crystal & case & functional & remark & result \\
\hline
non-crystalline In-Zn oxide of metal composition In:Zn = 2:1 & In atom (bonded to 5 O; 3.96 Å from the defect) at an O vacancy holding two H (charge +2; as one H on metal and a hydroxyl; the missing O was bonded to 4 In; nearest metals In at 1.9 Å, In at 2.4 Å, In at 2.5 Å, In at 2.9 Å and Zn at 3.5 Å) & DFT-r2SCAN & not checked against measurements; a learned potential made the glass; without the cell's charged background, about 0.2 eV higher per unit of positive charge; with the core hole its sign may differ & In 1s BE shift (initial state only) vs. mean In BE of the defect-free film 0.00 eV; initial-state contribution to the In 1s binding energy shift, referenced to the same atom with no defect present 0.04 eV \\
In-Ga-Zn oxide (amorphous, 2:3:1 metal atomic ratio) & O atom (bonded to 2 Ga and 1 Zn; to 3 Ga without the defect; 2.80 Å from the defect) at an O vacancy (charge 0; the missing O was bonded to 1 In, 1 Ga and 1 Zn; nearest metals In at 1.8 Å, Ga at 2.0 Å, Zn at 2.2 Å, In at 3.3 Å and In at 3.5 Å) & DFT-r2SCAN & such values missed their lab check; a learned potential made the glass; includes a lasting rearrangement of the glass & ¹⁷O quadrupolar coupling constant C_Q 6.56 MHz; quadrupolar asymmetry 0.20 \\
the reaction CH* → C* + H* on Ir(111) precovered with 9.7 O per nm² & 1.03 nm² cell & harmonic transition-state theory on RPBE//rev-vdW-DF2 & the layer rearranges into a higher form than its reference, and a lower one may exist; the barrier may be too high, as the path starts above the reactants' lowest state; the search may have missed a lower arrangement of the layer & log10 of the forward rate coefficient in s⁻¹ at 200 °C -4.1; log10 of the forward rate coefficient in s⁻¹ at 300 °C -1.0; log10 of the forward rate coefficient in s⁻¹ at 400 °C 1.1; log10(k$_{rev}$/s⁻¹) at 300 °C, per site at unit coverages 12.6 \\
isolated slab with 6 metal-atom layers built from bulk P21/c ZrO$_2$ in the ($\bar{1}$11) orientation & clean surfaces, 1 Sr substituting for Zr and 1 O vacancy per 44 Å² cell, dopants in the subsurface (second) cation layer & one-shot HSE06 on r2SCAN+rVV10 orbitals and geometries & not checked against measurements; includes a move of the O vacancy to the surface; the k-mesh can miss a band edge & electron affinity (EA) at the face closest to the dopants 2.00 eV \\